DFT results

amorphous InGaZnO4 surface carrying 6.9 × 10¹⁴ OH/cm², band of the antisymmetric C-H stretch of CH3 bonded to Al (2 modes per cell) at the reacting site after the step O-H* + O-AlMe2* → (O)2AlMe* + CH4 (earlier: AlMe3 monomer binds at O-H and loses Me as CH4), 1.2 nm² cell | rev-vdW-DF2 (remark: one small patch, and a learned potential made the glass; the product may have lower forms) | mean length of the stretching bonds 1.103 Å